r2SCAN+rVV10 gives HfCp(NMe2)3 adsorbed on bare GaN(10-10) (coverage 0.55 per nm², intact) (remark: partly dissociated, with a bond stretched by over 18%; at best metastable, as a reacted form is lower in r2SCAN+rVV10) a net Bader charge of the adsorbate of 0.16 e and a ΔE_vac on adsorption of -0.88 eV.
rev-vdW-DF2 gives H on hfac-precovered Ir(211) (1.6 hfac nm⁻²) (1.82 nm² cell, hfac: hexafluoroacetylacetonate) a net Bader charge of the adsorbate of -0.15 e, an adsorbate-induced work function change of 0.01 eV and a top harmonic vibrational frequency of the adsorbed species of 1391 1/cm.